| Compound | System | Theory | Result |
|---|---|---|---|
| gaseous Ti(CH3)(NH2)Cl2 | - | ωB97X-D3(BJ) | total dipole moment 2.90 D |
| gaseous SiCl3(hmds) | name: (bis(trimethylsilyl)amino)trichlorosilane | ωB97M-V without VV10//ωB97X-D3(BJ) | permanent dipole moment 2.72 D |
| gaseous Mg(EtCp)(OH) | name: (ethylcyclopentadienyl)(hydroxo)magnesium | ωB97M-V without VV10//ωB97X-D3(BJ) | permanent dipole moment 0.91 D |
| gaseous NbCl5(C2H4) | name: pentachloro(ethylene)niobium | ωB97M-V without VV10//ωB97X-D3(BJ) | permanent dipole moment 1.81 D |
| gaseous Hf(OSi(OCH3)(OSiH3)2)(MeCp)2(CH3) | - | ωB97X-D3(BJ) | total dipole moment 1.79 D |